Simulation summary

## BaRh2Si9 (C2/c), (021) surface, ending in Ba (out of BaRh) over Si, Rh (out of BaRh) and Si
r²SCAN results
work function: 2.94 eV

## Sc2(SO4)3 (R-3c), neutral O vacancy, site 36f at 0.03 0.21 0.2, O-rich
r²SCAN results
formation energy: 3.12 eV